First-principles data

tetragonal ZnMnGa₄Se₈ (P4̄) was studied in Boltzmann equation in r²SCAN+rVV10, where its wave-like tunneling fraction of the lattice thermal conductivity at 300 K from the Boltzmann transport equation with r2SCAN equals 1.00 % and its mean relative spectral width of the phonon modes at 300 K from Boltzmann transport theory at the r²SCAN level equals 0.80 %.
tetragonal AgZn₂GaO₄ (I4̄2m) was studied in Boltzmann equation in r²SCAN, where its wave-like tunneling fraction of the lattice thermal conductivity at 300 K from the Boltzmann transport equation with r2SCAN equals 5.65 %, its max/min LTC anisotropy at 300 K (DFT-r2SCAN + BTE) equals 1.02, its κ_lat along the lowest-conductivity axis (T = 300 K, BTE, r²SCAN) equals 3.78 W m-1 K-1, its mean relative spectral width of the phonon modes at 300 K from Boltzmann transport theory at the r²SCAN level equals 2.58 % and its orientation-averaged phonon thermal conductivity at 300 K from r²SCAN Boltzmann transport calculations equals 3.83 W m-1 K-1.
tetragonal In₂GeTe (I4̄2d) was studied in Boltzmann equation in r²SCAN, where its wave-like tunneling fraction of the lattice thermal conductivity at 300 K from the Boltzmann transport equation with r2SCAN equals 1.78 %, its κL,max/κL,min (r2SCAN, 300 K) equals 1.11, its lattice thermal conductivity along the least conductive direction at 300 K (r2SCAN) equals 5.15 W m-1 K-1, its average frequency-normalised phonon broadening at 300 K at the r2SCAN level equals 1.0 % and its orientation-averaged phonon thermal conductivity at 300 K from r²SCAN Boltzmann transport calculations equals 5.51 W m-1 K-1.
Within Boltzmann equation in r²SCAN+rVV10, stannite-type Cu₂ZnSiTe₄ is found to have a wave-like tunneling fraction of the lattice thermal conductivity at 300 K from the Boltzmann transport equation with r2SCAN of 1.00 %, a max/min LTC anisotropy at 300 K (DFT-r2SCAN + BTE) of 1.25, a κ_lat along the lowest-conductivity axis (T = 300 K, BTE, r²SCAN) of 8.03 W m-1 K-1, a mean relative spectral width of the phonon modes at 300 K from Boltzmann transport theory at the r²SCAN level of 1.10 %, an orientation-averaged phonon thermal conductivity at 300 K from r²SCAN Boltzmann transport calculations of 9.36 W m-1 K-1 and a mean phonon thermal conductivity κph at 300 K and 20 nm grain size calculated using r2SCAN with van der Waals corrections of 2.068 W m-1 K-1.